DFT results

r²SCAN run on ytterbium iridium boride (YbIr3B2) (space group #191) finished: occupation n_5d per Yb atom = 1.9, DOS-weighted average of E − EF over occupied Yb 5d states = -4.03 eV, occupation n_4f per Yb atom = 13.6, DOS-weighted average of E − EF over occupied Yb 4f states = -0.56 eV, occupation n_5d per Ir atom = 7.8, DOS-weighted average of E − EF over occupied Ir 5d states = -3.92 eV
r²SCAN run on La4ScIn3 (space group I4/mmm) finished: occupation n_5d per La atom = 2.3, DOS-weighted average of E − EF over occupied La 5d states = -1.40 eV, occupation n_4f per La atom = 0.1, DOS-weighted average of E − EF over occupied La 4f states = -0.80 eV, occupation n_3d per Sc atom = 1.6, DOS-weighted average of E − EF over occupied Sc 3d states = -0.65 eV